crystal & space group & system & method & DOS near EF (about ±0.4 eV) [states/eV per atom] \\
\hline
NiSi & Pmmn & - & LDA & 0.282 \\
Mg₈YAg₄ & C2/m & Li_Mg (12-fold site), on 1 of 16 sublattice sites & r2SCAN & 0.471 \\
Sc₄PdNi₃ & R3̄m & Ag_Pd, on 1 of 4 sublattice sites & HSE03 & 0.563 \\
La₅CoSn & P4/mmm & Co_Sn×, supercell of 28 atoms & PBEsol & 1.300 \\